When the (10-10) surface of wurtzite aluminum phosphide [P6_3mc, hexagonal] (10.0 Å film) is calculated with LDA, the surface energy σ is 0.95 J m⁻².
We ran PBEsol on the (10-10) surface of MnPdGe [P-62m] (16.2 Å film) and found that its magnetic moment per atom is 1.15 μ_B/atom.
We ran MACE-MPA-0 (machine-learned potential) on Al2 Co1 Cu1 [P4/mmm, tetragonal] and found that its atomic volume is 12.3 Å³/atom.
We ran PBE on B2 BeCo and found that its DOS within ~0.2 eV of E_F is 0.958 states/eV per atom, its avg. Fermi velocity v_F is 3.471 10⁵ m/s, its electron spin polarization in an energy window around E_F is -51.99 % and its maximum local spin moment is 0.363 μB.
When C2 Ta1 Y1 [R-3m, rhombohedral] is calculated with PET-OMAD-S (machine-learned potential), the C44 is 178.9 GPa.
When C_N (site 2 of 6) in Al2 Ga1 N3 [P3m1, trigonal] (4.17% C) is calculated with PBE0 (remark: doubtful), the total magnetization of the cell is 1 μB and the maximum local spin moment is 0.419 μB.
We ran PW91 on Co_Fe in B2 TiFe (12.5% Co) and found that its DOS within ~0.4 eV of E_F is 0.515 states/eV per atom, its total magnetization of the cell is 0.000 μB and its maximum local spin moment is 0.000 μB.
Measurements on GeS2 (phase not stated) find a band gap of 3.4 eV. We ran PBE0 on germanium disulfide [P3_221, trigonal] and found that its calculated band-gap energy is 3.58 eV.
We ran HSE06@PBE on a sheet of Li1 O2 Sb1 [P4mm, tetragonal] (1 layer) and found that its calculated direct band gap is 3.953 eV.
We ran PBE on hexagonal close-packed osmium and found that its DOS within ~0.2 eV of E_F is 0.586 states/eV per atom and its avg. Fermi velocity v_F is 8.041 10⁵ m/s.
We ran r2SCAN+D3(BJ) on the (100) surface of ZrTiO4 [I-4m2] (9.7 Å film) and found that its EA is 3.85 eV.
When Au1 Co1 Sb4 [P2/m, monoclinic] is calculated with PBE (remark: doubtful: it includes the strain energy of another functional's geometry), the formation energy is 0.03 eV atom⁻¹.